Calculations on an InAl2(10-10) slab (space group P-3m1, #164) (film 15.9 angstroms in thickness) with PET-MAD-S 1.6 (machine-learned potential) yield an E_surf of 0.4 J m⁻².
With GGA-PBE, we obtain for an In3P2As(100) slab (space group Imm2, #44) (film 4.2 angstroms in thickness) (remark: doubtful: it includes the strain energy of another functional's geometry) an E_surf of 0.5 J m⁻².